{"formula": "an intermediate of the gas-phase ligand exchange Ir(acac)3 + BH3 → IrH(acac)2 + BH2OC(CH3)(CHC(CH3)(O))", "case": "singlet, with both the old and the new bonds; acac: acetylacetonate", "xc": "PBE0-D3(BJ)//ωB97X-D3(BJ)", "remark": "not checked against measurements", "298 K enthalpy referenced to the isolated reactants [kJ/mol]": -98.7}